Dy2MgS4 (I-42d, tetragonal) | r²SCAN (remark: 4f levels left out) | theoretical band gap 2.71 eV; vs experiment: Dy2MgS4 (monoclinic): band gap = 2.38 eV (single crystal)
CaBi2SnO8 (P2) | r²SCAN | shear modulus 52 GPa | Young's modulus 138 GPa
SiTe2 (Ibam, orthorhombic) | diffusion Monte Carlo on cohesion (with LDA's fixed nodes) | cohesive energy by diffusion Monte Carlo 3.28 eV per atom
Sc2CrN3 (P-3m1, trigonal) | derived from VASP (r²SCAN) and from the RPA on formation and cohesion (on r²SCAN's orbitals) | excess of the RPA's formation energy over the functional's 0.14 eV per atom